First-principles data

compound	space group	case	functional	remark	result
adlayer of MoCp on Si-terminated Mo3Si(110)	-	2.03 nm² surface supercell	RPBE//rev-vdW-DF2	not checked against measurements; a forced packing, past saturation	average formation energy per adsorbed species at 4.4 per square nanometre, referred to solid molybdenum and the gases CH4 and H2 7.08 eV; average formation energy per adsorbed species at 5.9 per square nanometre, referred to solid molybdenum and the gases CH4 and H2 7.76 eV
ZnTe	F-43m	antiphase boundary on (110), with 10×10²⁰ free electrons per cm³	LDA on r2SCAN geometries	not checked against measurements	fault energy per unit area 746 mJ/m²
In-Ga-Zn oxide (amorphous, 3:1:2 metal atomic ratio)	-	H atom (neighbours In at 1.98 Å (which has 4 O), In at 2.08 Å (5 O); nearest O at 2.53 and 2.58 Å) at an O vacancy holding one H (charge -1; as H on metal; the missing O was bonded to 3 In and 1 Zn; nearest metals In at 1.7 Å, In at 2.1 Å, In at 2.5 Å, In at 2.7 Å and Zn at 3.7 Å)	HSE06 on r2SCAN geometries	such values missed their lab check, which had only other elements; a learned potential made the glass; it may ionize in a larger cell; metals trap two of the electrons, and in HSE06 such forms are almost never as stable as charge +1	²H quadrupolar coupling constant (C_Q) 0.038 MHz; η (EFG) 0.11
interstitial H near the a-HfO2/a-InGaZn4O7 interface	-	within amorphous InGaZn4O7, 3.9 Å off interface 2, attached to 1 O in charge state q = +1, to 2 Zn in charge state q = -1	r2SCAN	one site in one model; one charge is only metastable; the same calculation in HSE06 missed its lab check	Fermi level above the amorphous InGaZn4O7 VBM at which charge states +1 and -1 have equal formation energy 2.56 eV